Relaxed structures from a DFT study of Ga on Al's site at the Sb core of the 90° Shockley partial in AlSb (F-43m)

They can include metastable forms and reference structures, such as a clean host or a free molecule. Learned potentials proposed many of the starting structures, and made any amorphous part.

The defect in the dipole's cell (Al287GaSb288, charge -2), relaxed in r2SCAN:
576
Lattice="21.3824 -21.4636 0.0156 23.9224 21.4636 -0.0279 0 0 17.4789" pbc="T T T"
Al 24.741 -17.435 0.013
Sb 24.633 -14.758 0.008
Al 19.592 -13.856 0.009
Sb 11.951 -11.194 0.013
Sb 19.56 -11.175 0.007
Al 22.087 -10.283 0.006
Sb 22.125 -7.606 0.009
Sb 29.62 -7.615 0.001
Al 9.37 -6.672 0.012
Al 24.649 -6.702 0.005
Al 32.13 -6.748 0.018
Sb 32.171 -4.087 0.017
Sb 9.276 -3.992 0.016
Sb 24.773 -4.028 0.01
Al 4.174 -3.122 0.01
Al 19.791 -3.134 0.003
Sb 20.162 -0.473 -0.001
Sb 27.642 -0.45 -0.007
Al 1.246 0.453 0.03
Sb 23.027 3.119 0.001
Sb 30.647 3.073 -0.006
Sb 38.589 3.063 0.002
Sb 15.634 3.258 -0.008
Al 33.263 3.89 0.037
Al 25.568 4.027 0.001
Al 41.097 4.03 -0.016
Al 18.128 4.074 0.002
Sb 33.314 6.613 0.012
Sb 18.204 6.728 0.001
Sb 25.688 6.706 0
Al 20.704 7.612 -0.003
Al 28.226 7.595 0.005
Al 35.856 7.551 -0.014
Sb 20.726 10.28 -0.004
Sb 28.263 10.279 -0.003
Al 15.719 11.123 0.013
Al 23.23 11.184 -0.01
Al 30.798 11.17 0.004
Sb 15.693 13.779 0.042
Sb 23.188 13.859 -0.017
Sb 30.77 13.858 -0.011
Al 18.182 14.681 -0.021
Al 25.698 14.757 -0.016
Sb 25.584 17.433 -0.025
Al 20.542 18.315 -0.024
Sb 3.794 -0.454 0.096
Al 8.66 0.43 0.061
Al 34.689 -3.303 0.156
Al 15.095 0.669 0.319
Sb 35.165 -0.688 0.613
Al 12.731 0.66 1.403
Sb 37.827 -0.649 1.889
Sb 13.321 -3.896 2.018
Al 13.26 -6.603 2.114
Sb 31.249 -0.486 2.117
Sb 11.938 3.17 2.056
Al 7.065 4.077 2.14
Al 14.384 4.148 2.148
Al 9.474 7.635 2.119
Sb 18.483 -18.324 2.188
Al 20.994 -17.424 2.196
Sb 20.869 -14.75 2.191
Sb 28.364 -14.725 2.169
Al 15.742 -13.902 2.189
Al 23.382 -13.857 2.191
Sb 15.743 -11.195 2.185
Sb 23.342 -11.182 2.188
Sb 30.827 -11.178 2.165
Al 33.348 -10.357 2.178
Al 18.284 -10.288 2.194
Al 25.851 -10.275 2.19
Al 10.692 -10.243 2.201
Sb 33.337 -7.714 2.182
Sb 18.328 -7.598 2.202
Sb 25.88 -7.605 2.189
Sb 10.707 -7.526 2.193
Al 20.873 -6.709 2.196
Al 28.393 -6.715 2.182
Sb 5.494 -3.997 2.203
Sb 21.003 -4.029 2.206
Sb 28.486 -4.042 2.181
Al 38.248 -3.281 2.16
Al 31 -3.164 2.195
Al 15.968 -3.073 2.161
Al 23.548 -3.119 2.192
Al 8.021 -3.043 2.24
Sb 23.862 -0.449 2.201
Al 19.043 0.434 2.221
Al 26.408 0.468 2.161
Al 42.813 0.476 2.16
Sb 4.605 3.115 2.181
Sb 19.297 3.108 2.188
Sb 26.819 3.13 2.189
Al 37.165 3.866 2.17
Al 21.806 4.02 2.191
Al 29.404 3.997 2.185
Sb 37.123 6.595 2.165
Sb 21.927 6.697 2.185
Sb 29.496 6.689 2.189
Sb 14.45 6.79 2.18
Al 32.057 7.549 2.205
Al 16.966 7.601 2.185
Al 24.442 7.608 2.185
Sb 16.975 10.255 2.192
Sb 24.482 10.288 2.179
Sb 32.089 10.262 2.186
Al 19.471 11.158 2.182
Al 27.004 11.191 2.18
Sb 19.43 13.824 2.175
Sb 26.979 13.873 2.174
Al 21.921 14.738 2.171
Al 29.504 14.784 2.177
Sb 21.804 17.41 2.158
Al 24.29 18.325 2.159
Sb 23.947 20.998 2.173
Al 35.834 -6.862 2.272
Sb 16.547 -0.453 2.256
Al 5.109 0.459 2.255
Sb 34.512 3.009 2.276
Sb 35.794 -4.217 2.367
Sb 7.71 -0.368 2.413
Al 33.726 0.424 2.552
Sb 12.773 -0.408 3.936
Al 38.905 0.439 4.181
Sb 14.504 -7.526 4.337
Al 12.165 -3.005 4.263
Sb 41.498 -0.464 4.265
Al 30.094 0.441 4.296
Sb 15.551 3.108 4.314
Sb 38.555 3.101 4.338
Al 41.094 4.019 4.335
Al 10.736 4.118 4.266
Sb 10.719 6.774 4.292
Sb 25.564 17.42 4.347
Al 20.542 18.332 4.331
Sb 22.252 -18.337 4.38
Al 24.751 -17.435 4.383
Sb 17.061 -14.763 4.369
Sb 24.626 -14.764 4.376
Al 19.59 -13.866 4.374
Al 27.126 -13.866 4.37
Sb 11.956 -11.194 4.379
Sb 19.562 -11.186 4.373
Sb 27.075 -11.2 4.37
Al 22.088 -10.291 4.373
Al 29.579 -10.326 4.356
Al 14.483 -10.238 4.36
Sb 29.571 -7.674 4.366
Sb 22.129 -7.614 4.374
Al 32.092 -6.892 4.367
Al 17.068 -6.664 4.385
Al 24.649 -6.705 4.372
Al 9.452 -6.548 4.384
Sb 32.076 -4.26 4.356
Sb 39.476 -4.098 4.373
Sb 17.165 -3.975 4.397
Sb 24.773 -4.031 4.373
Sb 9.483 -3.814 4.391
Al 4.147 -3.134 4.377
Al 19.757 -3.114 4.389
Al 27.296 -3.127 4.366
Sb 3.781 -0.463 4.378
Sb 27.575 -0.455 4.36
Al 15.274 0.421 4.415
Al 1.254 0.458 4.362
Al 22.681 0.454 4.418
Sb 23.035 3.121 4.379
Sb 30.654 3.086 4.395
Sb 8.241 3.255 4.357
Al 18.057 3.996 4.364
Al 25.573 4.035 4.372
Sb 33.316 6.631 4.417
Sb 18.172 6.668 4.366
Sb 25.699 6.717 4.369
Al 13.215 7.64 4.363
Al 20.677 7.577 4.368
Al 28.238 7.615 4.367
Al 35.866 7.552 4.359
Sb 13.207 10.286 4.368
Sb 20.712 10.25 4.363
Sb 28.289 10.307 4.363
Al 15.73 11.099 4.385
Al 23.216 11.166 4.365
Al 30.827 11.22 4.362
Sb 15.716 13.743 4.413
Sb 23.178 13.842 4.356
Sb 30.838 13.927 4.355
Al 18.183 14.697 4.365
Al 25.685 14.745 4.356
Al 34.507 -3.321 4.541
Sb 20.131 -0.452 4.469
Al 33.283 3.919 4.467
Al 8.827 0.665 4.697
Sb 33.99 -0.698 5.027
Al 11.185 0.652 5.782
Sb 31.38 -0.668 6.345
Sb 37.922 -0.509 6.424
Sb 11.91 3.167 6.434
Sb 15.767 -11.159 6.542
Sb 30.829 -11.183 6.541
Al 13.257 -6.603 6.543
Sb 13.312 -3.894 6.538
Al 30.962 -3.299 6.538
Al 38.212 -3.19 6.536
Al 42.755 0.451 6.473
Al 14.404 4.037 6.512
Sb 14.434 6.705 6.532
Sb 37.187 6.691 6.543
Al 9.48 7.623 6.494
Sb 24.477 10.276 6.549
Al 19.467 11.137 6.547
Al 27 11.174 6.548
Sb 19.437 13.803 6.539
Sb 26.967 13.854 6.54
Al 21.919 14.746 6.537
Al 29.49 14.755 6.536
Sb 21.801 17.424 6.522
Al 24.29 18.337 6.529
Sb 23.945 21.013 6.512
Sb 18.453 -18.34 6.554
Al 20.973 -17.44 6.562
Sb 20.856 -14.762 6.563
Sb 28.361 -14.719 6.571
Al 15.791 -13.85 6.556
Al 23.372 -13.87 6.563
Sb 23.331 -11.194 6.562
Al 18.306 -10.275 6.557
Al 25.84 -10.291 6.554
Al 33.34 -10.33 6.57
Al 10.695 -10.244 6.564
Sb 33.329 -7.684 6.578
Sb 18.348 -7.594 6.553
Sb 25.863 -7.623 6.56
Sb 10.707 -7.529 6.565
Al 35.841 -6.862 6.601
Al 28.378 -6.754 6.556
Al 20.89 -6.708 6.56
Sb 35.804 -4.217 6.65
Sb 28.443 -4.09 6.559
Sb 5.468 -4.032 6.552
Sb 21.026 -4.033 6.558
Al 7.981 -3.068 6.556
Al 23.571 -3.121 6.565
Al 15.925 -3.041 6.606
Sb 23.929 -0.457 6.58
Al 4.895 0.448 6.604
Al 18.827 0.445 6.64
Al 26.455 0.475 6.57
Sb 4.599 3.125 6.558
Sb 19.268 3.103 6.56
Sb 26.816 3.14 6.562
Sb 34.731 3.079 6.645
Al 21.792 4.009 6.559
Al 29.383 4.022 6.557
Al 37.27 4 6.561
Al 7.067 4.085 6.57
Sb 21.919 6.689 6.556
Sb 29.49 6.709 6.558
Al 16.945 7.562 6.551
Al 24.438 7.597 6.555
Al 32.041 7.594 6.574
Sb 16.973 10.218 6.56
Sb 32.082 10.294 6.554
Sb 7.381 -0.447 6.653
Sb 16.215 -0.369 6.778
Al 35.466 0.478 6.872
Sb 11.151 -0.434 8.295
Al 11.794 -3.033 8.624
Al 39.091 0.404 8.631
Al 10.747 4.103 8.632
Sb 17.063 -14.757 8.746
Sb 24.63 -14.76 8.748
Al 27.118 -13.819 8.743
Sb 19.561 -11.175 8.748
Sb 27.087 -11.156 8.742
Al 14.496 -10.267 8.733
Al 22.089 -10.282 8.748
Al 29.6 -10.282 8.726
Sb 14.54 -7.572 8.706
Sb 29.618 -7.618 8.743
Al 17.096 -6.694 8.742
Sb 39.469 -4.117 8.704
Sb 17.23 -4.017 8.739
Al 4.171 -3.122 8.749
Sb 27.772 -0.453 8.686
Sb 41.627 -0.47 8.694
Al 30.375 0.443 8.68
Sb 8.303 3.119 8.723
Sb 23.031 3.119 8.746
Sb 30.698 3.109 8.713
Sb 38.571 3.067 8.736
Sb 15.633 3.259 8.734
Al 41.09 4.021 8.725
Al 18.126 4.077 8.745
Sb 18.202 6.731 8.744
Sb 25.69 6.706 8.744
Sb 33.323 6.657 8.746
Sb 10.71 6.757 8.678
Al 13.216 7.607 8.716
Al 20.702 7.616 8.74
Al 28.229 7.591 8.75
Al 35.871 7.57 8.732
Sb 13.207 10.257 8.729
Sb 20.724 10.283 8.739
Sb 28.265 10.276 8.739
Al 15.725 11.091 8.741
Al 23.227 11.187 8.732
Al 30.798 11.171 8.746
Sb 23.185 13.862 8.725
Sb 30.77 13.859 8.731
Al 18.18 14.684 8.714
Al 25.695 14.76 8.725
Sb 25.58 17.435 8.715
Al 20.54 18.316 8.709
Sb 22.24 -18.341 8.75
Al 24.738 -17.437 8.753
Al 19.591 -13.859 8.751
Sb 11.958 -11.18 8.754
Sb 22.131 -7.602 8.751
Al 32.131 -6.758 8.761
Al 9.371 -6.673 8.754
Al 24.657 -6.699 8.751
Sb 32.181 -4.092 8.758
Sb 9.277 -3.993 8.757
Sb 24.792 -4.02 8.754
Al 19.799 -3.13 8.75
Al 27.326 -3.114 8.753
Sb 3.782 -0.455 8.831
Sb 20.178 -0.469 8.75
Al 1.229 0.45 8.762
Al 8.661 0.43 8.802
Al 22.714 0.45 8.755
Al 25.572 4.027 8.752
Al 33.305 3.953 8.784
Sb 15.707 13.736 8.757
Al 34.705 -3.296 8.876
Al 15.091 0.671 9.062
Sb 35.195 -0.681 9.242
Al 12.728 0.661 10.145
Sb 37.828 -0.655 10.728
Sb 13.322 -3.895 10.758
Sb 11.937 3.171 10.798
Sb 18.474 -18.331 10.931
Al 20.985 -17.427 10.936
Sb 20.868 -14.751 10.933
Sb 28.362 -14.723 10.91
Al 15.746 -13.898 10.932
Al 23.381 -13.856 10.932
Sb 15.749 -11.191 10.926
Sb 23.346 -11.18 10.93
Sb 30.822 -11.175 10.91
Al 18.289 -10.284 10.935
Al 25.856 -10.269 10.932
Al 33.337 -10.341 10.928
Al 10.695 -10.242 10.946
Sb 33.323 -7.696 10.942
Sb 18.336 -7.593 10.943
Sb 25.893 -7.598 10.933
Sb 10.708 -7.526 10.935
Al 20.882 -6.704 10.939
Al 28.407 -6.702 10.929
Al 13.261 -6.602 10.855
Sb 5.492 -3.997 10.942
Sb 21.024 -4.023 10.947
Sb 28.52 -4.029 10.938
Al 38.235 -3.291 10.908
Al 15.968 -3.072 10.901
Al 23.575 -3.112 10.941
Sb 23.954 -0.448 10.935
Al 26.542 0.447 10.916
Al 42.788 0.464 10.897
Sb 4.603 3.115 10.921
Sb 19.296 3.112 10.93
Sb 26.847 3.12 10.923
Al 37.165 3.872 10.918
Al 21.807 4.024 10.933
Al 29.431 3.977 10.94
Al 7.063 4.078 10.88
Al 14.382 4.149 10.89
Sb 37.131 6.601 10.91
Sb 21.926 6.7 10.925
Sb 29.509 6.674 10.925
Sb 14.45 6.791 10.923
Al 9.471 7.638 10.861
Al 16.964 7.604 10.929
Al 24.442 7.61 10.927
Sb 16.973 10.257 10.938
Sb 24.482 10.29 10.92
Sb 32.091 10.266 10.929
Al 19.466 11.165 10.922
Al 27.004 11.191 10.92
Sb 19.422 13.832 10.917
Sb 26.977 13.874 10.913
Al 21.914 14.743 10.91
Al 29.503 14.783 10.918
Sb 21.794 17.414 10.899
Al 24.281 18.327 10.897
Sb 23.931 21 10.906
Al 35.844 -6.917 10.972
Sb 35.814 -4.3 11.042
Al 31.044 -3.154 10.958
Al 8.018 -3.043 10.98
Sb 16.546 -0.452 10.995
Sb 31.349 -0.483 10.952
Al 19.041 0.438 10.961
Al 5.103 0.458 10.991
Sb 34.521 3.044 10.996
Al 32.064 7.554 10.954
Sb 7.706 -0.369 11.151
Al 33.837 0.435 11.192
Sb 12.77 -0.408 12.675
Al 12.163 -3.005 13.002
Sb 41.525 -0.456 13.042
Al 38.915 0.399 12.993
Al 10.735 4.121 13.006
Sb 10.72 6.777 13.032
Sb 22.251 -18.335 13.119
Al 24.751 -17.43 13.122
Sb 17.059 -14.772 13.111
Sb 24.633 -14.756 13.116
Al 19.587 -13.868 13.115
Al 27.131 -13.85 13.11
Sb 11.959 -11.199 13.122
Sb 19.565 -11.186 13.113
Sb 27.09 -11.18 13.112
Al 22.092 -10.288 13.114
Al 29.594 -10.287 13.1
Al 14.483 -10.239 13.101
Sb 22.14 -7.609 13.115
Sb 29.607 -7.628 13.114
Sb 14.505 -7.527 13.076
Al 32.116 -6.77 13.124
Al 17.069 -6.664 13.123
Al 24.663 -6.695 13.117
Al 9.451 -6.548 13.124
Sb 39.468 -4.087 13.128
Sb 17.168 -3.975 13.134
Sb 24.806 -4.022 13.118
Sb 9.481 -3.814 13.13
Al 4.142 -3.133 13.115
Al 19.761 -3.112 13.123
Al 27.337 -3.109 13.134
Sb 35.136 -0.693 13.143
Sb 3.776 -0.462 13.113
Sb 27.713 -0.45 13.132
Al 22.708 0.449 13.132
Al 1.248 0.459 13.095
Sb 15.551 3.108 13.053
Sb 23.044 3.119 13.111
Sb 30.671 3.072 13.148
Sb 38.54 3.073 13.087
Sb 8.24 3.256 13.097
Al 18.055 4.002 13.105
Al 25.587 4.025 13.108
Al 41.072 4.006 13.079
Sb 18.17 6.675 13.111
Sb 25.705 6.71 13.103
Al 35.869 7.545 13.106
Al 13.214 7.647 13.103
Al 20.675 7.582 13.107
Al 28.244 7.607 13.103
Sb 13.207 10.293 13.108
Sb 20.709 10.255 13.101
Sb 28.291 10.301 13.099
Al 15.728 11.113 13.13
Al 23.213 11.17 13.103
Al 30.829 11.217 13.105
Sb 23.173 13.846 13.095
Sb 30.837 13.925 13.095
Al 18.174 14.711 13.109
Al 25.681 14.747 13.094
Sb 25.559 17.421 13.085
Al 20.537 18.341 13.078
Sb 32.145 -4.122 13.156
Al 34.633 -3.261 13.193
Sb 20.149 -0.452 13.194
Al 15.271 0.421 13.152
Al 33.283 3.907 13.211
Sb 33.323 6.623 13.159
Sb 15.707 13.756 13.157
Al 30.297 0.389 13.258
Al 8.824 0.666 13.435
Al 11.183 0.653 14.52
Al 42.793 0.459 15.22
Sb 11.911 3.167 15.172
Al 14.405 4.037 15.25
Al 9.482 7.632 15.232
Sb 18.456 -18.337 15.295
Al 20.974 -17.436 15.302
Sb 20.862 -14.757 15.302
Sb 28.364 -14.714 15.31
Al 15.774 -13.868 15.294
Al 23.377 -13.861 15.302
Sb 15.761 -11.172 15.28
Sb 23.342 -11.183 15.301
Sb 30.834 -11.173 15.279
Al 18.299 -10.282 15.295
Al 25.852 -10.27 15.293
Al 33.341 -10.308 15.304
Al 10.693 -10.247 15.304
Sb 33.334 -7.66 15.313
Sb 18.345 -7.599 15.291
Sb 25.89 -7.599 15.302
Sb 10.706 -7.532 15.304
Al 20.887 -6.71 15.296
Al 28.405 -6.697 15.3
Al 13.255 -6.605 15.282
Sb 5.466 -4.032 15.29
Sb 21.023 -4.036 15.292
Sb 28.529 -4.032 15.315
Sb 13.311 -3.895 15.276
Al 38.219 -3.152 15.297
Al 7.979 -3.067 15.294
Al 23.569 -3.123 15.295
Al 15.925 -3.041 15.341
Al 31.023 -3.048 15.32
Sb 23.926 -0.459 15.302
Sb 31.711 -0.488 15.335
Sb 37.908 -0.479 15.274
Al 4.892 0.449 15.34
Al 26.456 0.462 15.286
Sb 4.599 3.127 15.296
Sb 19.27 3.102 15.294
Sb 26.822 3.131 15.299
Al 37.234 3.942 15.305
Al 21.795 4.007 15.29
Al 29.393 4.021 15.303
Al 7.068 4.089 15.308
Sb 37.175 6.649 15.289
Sb 14.435 6.705 15.268
Sb 21.92 6.688 15.29
Sb 29.49 6.707 15.297
Al 16.943 7.575 15.295
Al 24.44 7.594 15.287
Al 32.045 7.579 15.317
Sb 16.966 10.235 15.311
Sb 24.478 10.275 15.284
Sb 32.084 10.283 15.296
Al 19.465 11.14 15.287
Al 27 11.172 15.283
Sb 19.433 13.805 15.278
Sb 26.966 13.853 15.276
Al 21.916 14.747 15.278
Al 29.489 14.756 15.274
Sb 21.8 17.423 15.264
Al 24.29 18.336 15.271
Sb 23.971 21.014 15.263
Al 35.84 -6.822 15.35
Sb 35.806 -4.179 15.389
Sb 7.379 -0.446 15.391
Al 18.829 0.444 15.363
Sb 34.69 3.003 15.385
Sb 16.216 -0.37 15.511
Al 35.272 0.35 15.544
Sb 11.151 -0.433 17.033
Al 30.211 0.397 17.312
Sb 14.535 -7.579 17.444
Sb 39.474 -4.124 17.445
Al 11.794 -3.033 17.362
Sb 41.675 -0.464 17.444
Ga 39.181 0.432 17.363
Al 10.748 4.105 17.37
Sb 10.713 6.758 17.414
Sb 22.244 -18.34 17.489
Sb 17.064 -14.752 17.484
Al 27.12 -13.816 17.481
Sb 27.09 -11.154 17.48
Al 14.489 -10.276 17.469
Al 29.601 -10.278 17.464
Al 17.09 -6.699 17.479
Sb 17.223 -4.022 17.475
Al 27.297 -3.111 17.473
Al 22.691 0.452 17.469
Sb 8.304 3.121 17.461
Al 13.219 7.607 17.45
Sb 13.212 10.258 17.456
